DFT results

formula; case; method; remark; result
anatase TiO2 with 2 B for Ti and 1 O vacancy in 16 formula units; lowest arrangement found, stress-free, space group P-1; r²SCAN+rVV10; not checked against measurements; "effective number of nearest neighbors around B 3; maximum deviation of boron from its ideal crystallographic position 1.17 Å; maximum deviation of oxygen from its ideal crystallographic position 1.20 Å"
vacancy-compensated B-doped Pca2₁ Hf₀.₅Zr₀.₅O₂, B on 6.25% of cation sites and vacancies on 1.56% of O sites; unstressed, disorder represented by a single Hf₁₅Zr₁₅B₂O₆₃ quasirandom cell; r²SCAN+rVV10; -; "effective coordination number around B 3.0; mean bond length of boron atoms 1.382 Å; effective coordination number around Hf 6.6; mean bond length of hafnium atoms 2.126 Å; effective coordination number around Zr 6.5; mean bond length of zirconium atoms 2.136 Å"